Simulation summary

* monoclinic Al1 As1 Ga2 Te3 [Cm]: r2SCAN+rVV10 shifted to the HSE06 gap theoretical absorption onset relative to the band gap 0.65 eV, direct absorption edge (α = 10 μm⁻¹) 2.44 eV, direct absorption coefficient at 589 nm 4.3 per μm, theoretical maximum power conversion efficiency of a 0.5 μm thick solar cell from direct absorption 18.8 %
* Rb2MgMnH6 [P-3m1]: r2SCAN shifted to the HSE06 gap theoretical absorption onset relative to the band gap 0.59 eV, direct absorption edge (α = 10 μm⁻¹) 3.38 eV, direct absorption coefficient at 589 nm 0.00 per μm, theoretical maximum power conversion efficiency of a 0.5 μm thick solar cell from direct absorption 2.6 %
* orthorhombic Bi1 Eu2 O6 V1 [Cmc2_1]: r2SCAN shifted to the HSE06 gap theoretical absorption onset relative to the band gap 0.07 eV, direct absorption edge (α = 10 μm⁻¹) 1.09 eV, direct absorption coefficient at 589 nm 5.0 per μm, theoretical maximum power conversion efficiency of a 0.5 μm thick solar cell from direct absorption 29.0 %
* monoclinic As1 Cl3 P2 Sr6 [C2/m]: r2SCAN+rVV10 shifted to the HSE06 gap theoretical absorption onset relative to the band gap 0.18 eV, direct absorption edge (α = 10 μm⁻¹) 2.59 eV, direct absorption coefficient at 589 nm 0.00 per μm, theoretical maximum power conversion efficiency of a 0.5 μm thick solar cell from direct absorption 15.1 %
* FrCeCdTe3 [Cmcm]: r2SCAN+rVV10 shifted to the HSE06 gap theoretical absorption onset relative to the band gap 0.89 eV, direct absorption edge (α = 10 μm⁻¹) 3.79 eV, direct absorption coefficient at 589 nm 0.00 per μm, theoretical maximum power conversion efficiency of a 0.5 μm thick solar cell from direct absorption 2.9 %
* monoclinic Ag3 Bi1 Se6 Y2 [C2/m]: r2SCAN shifted to the HSE06 gap theoretical absorption onset relative to the band gap 0.63 eV, direct absorption edge (α = 10 μm⁻¹) 2.46 eV, direct absorption coefficient at 589 nm 0.48 per μm, theoretical maximum power conversion efficiency of a 0.5 μm thick solar cell from direct absorption 13.8 %
* monoclinic Ca1 N4 Sr2 U1 [P2/m]: r2SCAN shifted to the HSE06 gap theoretical absorption onset relative to the band gap 0.66 eV, direct absorption edge (α = 10 μm⁻¹) 2.95 eV, direct absorption coefficient at 589 nm 0.00 per μm, theoretical maximum power conversion efficiency of a 0.5 μm thick solar cell from direct absorption 9.9 %
* monoclinic Mn1 Sb2 Se4 [C2/m]: r2SCAN+rVV10 shifted to the HSE06 gap theoretical absorption onset relative to the band gap 0.25 eV, direct absorption edge (α = 10 μm⁻¹) 1.95 eV, direct absorption coefficient at 589 nm 20 per μm, theoretical maximum power conversion efficiency of a 0.5 μm thick solar cell from direct absorption 24.9 %
* Tl2PaU2S6 [C2/m]: r2SCAN+rVV10 shifted to the HSE06 gap theoretical absorption onset relative to the band gap 0.00 eV, direct absorption edge (α = 10 μm⁻¹) 1.18 eV, direct absorption coefficient at 589 nm 15 per μm, theoretical maximum power conversion efficiency of a 0.5 μm thick solar cell from direct absorption 32.9 %
* triclinic F6 Mo1 Sn1 [P-1]: r2SCAN+U shifted to the HSE06 gap theoretical absorption onset relative to the band gap 0.08 eV, direct absorption edge (α = 10 μm⁻¹) 4.48 eV, direct absorption coefficient at 589 nm 0.00 per μm, theoretical maximum power conversion efficiency of a 0.5 μm thick solar cell from direct absorption 12.6 %
* monoclinic Co3 Nb1 O8 [Cc]: r2SCAN+U shifted to the HSE06 gap theoretical absorption onset relative to the band gap 0.05 eV, direct absorption edge (α = 10 μm⁻¹) 2.59 eV, direct absorption coefficient at 589 nm 0.00 per μm, theoretical maximum power conversion efficiency of a 0.5 μm thick solar cell from direct absorption 16.5 %
* orthorhombic Br3 I1 Tl4 [Cmmm]: r2SCAN+rVV10 shifted to the HSE06 gap theoretical absorption onset relative to the band gap 0.27 eV, direct absorption edge (α = 10 μm⁻¹) 3.65 eV, direct absorption coefficient at 589 nm 0.00 per μm, theoretical maximum power conversion efficiency of a 0.5 μm thick solar cell from direct absorption 7.8 %